Calculated properties

formula, space group, case, method, result
titania-II, "Pbcn, orthorhombic", [001] axis strained uniaxially by +0.5%, PET-MAD-S 1.6 (machine-learned potential), lowest zone-center optical phonon frequency (negative if imaginary) 124.6 cm^-1
Si4CSn3, "Pm, monoclinic", P = 0.5 GPa, DFT (PBEsol), volume per atom 21.5 Å³/atom
Cd2Sn2AsP3, "P1, triclinic", -, DFT (PBE), volume per atom 26.9 Å³/atom
Sn2Si3C4Ge, "R3m, rhombohedral", "+1% (0001) biaxial strain, out-of-plane dimension fixed", DFT (PBEsol), density of states N(E) averaged over approximately E_F ± 0.2 eV 0.101 states/eV per atom; strain energy 2.846 meV/atom; mean in-plane stress σ_∥ (positive = tensile) 3.190 GPa
ordered Sb2Te0.5Se0.5, "P-3m1, trigonal", "uniaxial ε_[0001] = +2.25%, ε_⊥ = 0", DFT (PBEsol), longitudinal stress in uniaxial tension (+) or compression (−) 1.267 GPa
Pb2TiBiO6, "Fm-3m, cubic", P = 4 GPa, DFT (PBEsol), density of states N(E) averaged over approximately E_F ± 0.2 eV 0.200 states/eV per atom
LaPd3Se4, "Pm-3n, cubic", biaxially strained by -1.5% in the (110) plane, optB88-vdW, theoretical energy band gap 0.00 eV
TeSe, "P4/mmm, tetragonal", [110] axis strained uniaxially by -2.25%, PET-OMAD-S (machine-learned potential), volume per atom 26.0 Å³/atom